| formula | method | remark | result |
|---|---|---|---|
| amorphous zirconium titanium tantalum lutetium oxide (Ti/(Zr+Ti+Ta+Lu) = 0.27, Ta/(Zr+Ti+Ta+Lu) = 0.21, Lu/(Zr+Ti+Ta+Lu) = 0.07) | r²SCAN with HSE06's shift | a learned potential made the glass | calculated Tauc bandgap Eg 4.33 eV; n(633 nm) 2.214 |
| amorphous Si62B23Zr15 oxide | r²SCAN with HSE06's shift | a learned potential made the glass | calculated Tauc bandgap Eg 6.04 eV; n(633 nm) 1.566 |
| amorphous Si–Te (21 at.% Si and 79 at.% Te) | r²SCAN+rVV10 | a learned potential made the glass | material density 4.901 g/cm³; elastic modulus (E) 17.5 GPa; mean number of nearest neighbours 2.50; mean nearest-neighbour bond distance 2.633 Å; formation energy per atom 0.0474 eV per atom |
| amorphous Ge45Te39Se16 | r²SCAN with HSE06's shift | a learned potential made the glass; this method failed a lab check: Tauc gap, between like materials | calculated Tauc bandgap Eg 0.511 eV |
| amorphous Ge–Se–S (30 at.% Ge, 55 at.% Se and 15 at.% S) | r²SCAN with HSE06's shift | a learned potential made the glass; this method failed a lab check: Tauc gap, between like materials | calculated Tauc bandgap Eg 1.60 eV |
| amorphous In-Sn-Zn-O (cation ratio In:Sn:Zn = 50:29:21) | r²SCAN with HSE06's shift | a learned potential made the glass | n(633 nm) 2.132 |
| amorphous Si₀.₅₂₈C₀.₁₈N₀.₂₉₂:H (11 at.% H, mass density 2.764 g cm⁻³) | r2SCAN meta-GGA | a learned potential made the glass | static relative permittivity 10.6 |
| amorphous Al89Ti11 oxide | r²SCAN+rVV10 | a learned potential made the glass | material density 3.335 g/cm³; elastic modulus (E) 165 GPa; ⟨CN_cation⟩ 4.76; mean nearest-neighbour bond distance 1.832 Å; formation energy per atom -3.24 eV per atom |